Computed values

Ga8GeAs6Te (space group F-43m), (111) surface by r2SCAN (remark: may be polar) → surface energy γ 0.83 J/m^2